First-principles data

- InAlSe3, As substituting for Se (next to 3 Al) in a sheet, 8.33% As: PBEsol (remark: doubtful) work function φ 6.1 eV
- rhombohedral SnSb2Te4 (space group R-3m, No. 166), Cr replacing Sb (CrSb), sublattice concentration 1/8: rVV10 substitution energy 0.4 eV
- Cd2Hg2ZnS5 (space group I-4m2): r²SCAN-L (remark: doubtful: it includes the strain energy of another functional's geometry) ΔE_f -0.6 eV per atom
- tetragonal BaRuP (space group P4/nmm, No. 129), (100) face, slab thickness = 8.1 Å: LDA work function φ 3.2 eV
- rhombohedral Mg3Au2Ag2 (space group R-3m, No. 166): HISS mean density of states in a window of roughly ±0.2 eV centred on E_F 0.244 states/eV per atom
- trigonal Sc4Ga2CN (space group P-3m1, No. 164): LDA mean density of states in a window of roughly ±0.4 eV centred on E_F 0.580 states/eV per atom
- Y2Fe2Ga (space group P2/m): PBEsol bulk modulus B 91 GPa
- monoclinic Fe5Ni6Si (space group C2/m, No. 12): BEEF-vdW mean density of states in a window of roughly ±0.4 eV centred on E_F 0.775 states/eV per atom, DOS spin polarization near E_F -39.20 %, maximum local spin moment 2.505 μB
- Cu3AsS4 (space group P-43m), neutral Cl interstitial, 32-atom cell: r²SCAN+SOC mean density of states in a window of roughly ±0.4 eV centred on E_F 0.313 states/eV per atom
- hexagonal CaVGe3 (space group P63/mmc, No. 194): r2SCAN V/N 19 Å^3/atom
- monoclinic NaO2Br (space group P21/c, No. 14): r2SCAN a-axis length 4.333 angstrom, lattice parameter b 11.21 angstrom, cell parameter along the c axis 6.323 angstrom
- trigonal Fe2Te (space group P-3m1, No. 164): r²SCAN+rVV10 (remark: doubtful; without LO-TO splitting) maximum zone-center phonon frequency (no LO-TO splitting) 262 1/cm
- tetragonal Ca3Cu2O4Br2 (space group I4/mmm, No. 139), atomically thin sheet, 1L nanosheet: r²SCAN+D3(BJ) cleaving energy 0.3 J m-2
- orthorhombic BaSrCa6Se8 (space group Imm2, No. 44): HSE06 calculated band gap 3.0 eV
- tetragonal VMnIr2 (space group P4/mmm, No. 123), neutral Mn vacancy (Vac_{Mn}), cell size N_atoms = 32: r²SCAN+rVV10 (remark: doubtful) mean density of states in a window of roughly ±0.4 eV centred on E_F 0.852 states/eV per atom, DOS spin polarization near E_F -27.42 %, total magnetization of the cell 13.77 μB
- Ca2SF2 (space group P-3m1): r2SCAN calculated band gap 4.0 eV